DFT results

* ferroelectric Pca2_1 Hf0.5Zr0.5O2(001) film sandwiched between Ti-terminated TiN(111) electrodes under short-circuit conditions, 8 cation planes thick, ordered alloy, rock-salt TiN strained to fit the film, abrupt single-domain model, polarization counted from cubic fluorite, with Pt in place of the metal of the electrode's first plane at its top interface, at the top electrode: PBEsol on r²SCAN+rVV10 geometries (remark: the same calculation in r2SCAN+rVV10 missed its lab check; an electrode reconstructed; includes any change in the interface's bonding) electron barrier with polarization pointing away from the electrode minus that with it pointing toward the electrode -0.20 eV
* a shorted capacitor of polar (Pca21) Hf0.5Zr0.5O2 (001) between W(110) electrodes, 8 cation planes thick, ordered alloy, bcc W strained to fit the film, abrupt single-domain model, polarization counted from cubic fluorite, with Mg in place of all the outermost cations and 1 O removed for each outermost cation at its top interface, at the bottom electrode: PBEsol on r²SCAN+rVV10 geometries (remark: the same calculation in r2SCAN+rVV10 missed its lab check; includes any change in the interface's bonding) electron barrier with polarization pointing away from the electrode minus that with it pointing toward the electrode -0.29 eV
* TiN/Al0.67Sc0.33N/TiN stack in short circuit ((0001)-oriented wurtzite film, Ti-terminated (111) electrodes), 8 cation planes thick, ordered alloy with zigzag chains of the rarer cation, rock-salt TiN strained to fit the film, single domain, with Al in place of the metal of the electrode's first plane at its top interface, at the bottom electrode: RPBE on r²SCAN+rVV10 geometries (remark: the same calculation in r2SCAN+rVV10 missed its lab check; the electrode is strained by up to 5.6%; an interface reacted; includes any change in the interface's bonding) electron barrier with polarization pointing away from the electrode minus that with it pointing toward the electrode -0.98 eV
* short-circuited Mo(110)/Hf0.5Zr0.5O2(001)/Mo(110) capacitor with a polar Pca2_1 film, 8 cation planes thick, ordered alloy, bcc Mo strained to fit the film, abrupt single-domain model, polarization counted from cubic fluorite, with 1/2 O removed for each outermost cation at its top interface, at the bottom electrode: RPBE on r²SCAN+rVV10 geometries (remark: the same calculation in r2SCAN+rVV10 missed its lab check; includes any change in the interface's bonding) electron barrier with polarization pointing away from the electrode minus that with it pointing toward the electrode -0.01 eV
* Pt(111)/wz-Al0.67Sc0.33N(0001)/Pt(111) heterostructure under short-circuit conditions, 8 cation planes thick, ordered alloy with zigzag chains of the rarer cation, fcc Pt strained to fit the film, abrupt single-domain model, with Ga in place of all the outermost cations at its top interface, at the top electrode: LDA on r²SCAN+rVV10 geometries (remark: the same calculation in r2SCAN+rVV10 missed its lab check; includes any change in the interface's bonding) electron barrier with polarization pointing away from the electrode minus that with it pointing toward the electrode -0.57 eV
* RuAl(110)/FE-Hf0.5Zr0.5O2(001) (Pca2_1)/RuAl(110) junction at zero bias (short circuit), 10 cation planes thick, ordered alloy, CsCl-type RuAl strained to fit the film, abrupt single-domain model, polarization counted from cubic fluorite: PBEsol on r²SCAN+rVV10 geometries (remark: the same calculation in r2SCAN+rVV10 missed its lab check; includes any change in the interface's bonding) electron barrier with polarization pointing away from the electrode minus that with it pointing toward the electrode -0.04 eV
* short-circuited Al/PbZr0.5Ti0.5O3/Al heterostructure (tetragonal P4mm film, all layers (001)-oriented), 16 cation planes thick, ending in (Zr,Ti)O2 below and PbO above, ordered alloy, fcc Al strained to fit the film, abrupt single-domain model, at the top electrode: TASK on r²SCAN+rVV10 geometries (remark: the same calculation in r2SCAN+rVV10 missed its lab check; an electrode reconstructed; carriers spilled into the film in r2SCAN+rVV10, so barriers and fields reflect a pinned band edge, not the interface; includes any change in the interface's bonding) electron barrier with polarization pointing away from the electrode minus that with it pointing toward the electrode 0.48 eV
* a shorted capacitor of polar (Pca21) ZrO2 (001) between W(110) electrodes, 8 cation planes thick, bcc W strained to fit the film, abrupt single-domain model, polarization counted from cubic fluorite, with 1 O removed for each outermost cation at its top interface, at the top electrode: PBEsol with a finer k-mesh on r²SCAN+rVV10 geometries (remark: the same calculation in r2SCAN+rVV10 missed its lab check; includes any change in the interface's bonding) electron barrier with polarization pointing away from the electrode minus that with it pointing toward the electrode 0.67 eV
* a shorted capacitor of polar (Pca21) Hf0.5Zr0.5O2 (001) between O-ended IrO2(100) electrodes, 8 cation planes thick, ordered alloy, rutile IrO2 strained to fit the film, abrupt single-domain model, polarization counted from cubic fluorite, with 1/2 O removed and 1/2 F added for each outermost cation at its top interface, at the bottom electrode: TASK on r²SCAN+rVV10 geometries (remark: the same calculation in r2SCAN+rVV10 missed its lab check; an electrode reconstructed; includes any change in the interface's bonding) electron barrier with polarization pointing away from the electrode minus that with it pointing toward the electrode 2.24 eV
* a shorted capacitor of wurtzite AlN (0001) between Pt(111) electrodes, 8 cation planes thick, fcc Pt strained to fit the film, abrupt single-domain model, with 1 N removed and 1 O added for each outermost cation at its top interface, at the bottom electrode: LDA on r²SCAN+rVV10 geometries (remark: the same calculation in r2SCAN+rVV10 missed its lab check; an electrode reconstructed; includes any change in the interface's bonding) electron barrier with polarization pointing away from the electrode minus that with it pointing toward the electrode -0.03 eV